Calculated properties

Task: estimate the r²SCAN result for an extra V atom in amorphous Ru37Ta37N26 (relaxed from the largest voids, mean over sites) (remark: this method missed its lab check; a learned potential made the glass; single hops understate the barrier to diffusion).
Answer: minimum single-hop barrier 1.59 eV and insertion energy at the transition state of the easiest hop, with respect to bulk V 1.39 eV

Task: estimate the r²SCAN+rVV10 result for the reaction SbH2* → SbH* + H* (decomposition of an adsorbed fragment; the group's H moves to a surface Si atom that is three or more bonds from its site, and its Sb atom bonds to a surface Si atom that is bonded to its site) at the two atoms of one dimer (Si-SbH2 and Si-H) on Si(001)-(2×1), bare except at the reaction site (2.36 nm² surface cell) (remark: a bare dimer is flat rather than buckled in some state).
Answer: zero-point energy correction to the reaction energy 0.04 eV